Calculated properties

When the manganese-sulfur pair (Mn_Ga–S_N) in GaN (gallium(III) nitride) (charge 0, spin 5/2, about Cs symmetry, nucleus: Ga with 4 N at 1.91 to 1.97 Å, 3.3 Å from the atom with the most spin) is calculated with HSE06 hybrid DFT (remark: the isotropic part lacks core polarization), the smallest-magnitude principal value of the ⁶⁹Ga hyperfine tensor is 8.15 MHz, the intermediate-magnitude principal value of the ⁶⁹Ga hyperfine tensor is 8.57 MHz and the ⁶⁹Ga A-tensor eigenvalue of largest magnitude is 10.6 MHz.